First-principles data

Formula & Theory & Remark & Thermochemical threshold energy at 0 K [eV] \\
\hline
gas-phase reaction e + VF → V⁺ + F + 2e & ωB97M-V//ωB97X-D3(BJ) & not checked against measurements & 12.18 \\